DFT results

Within PBEsol, TiAgAl (P3m1) is found to have a bulk modulus of 113 GPa.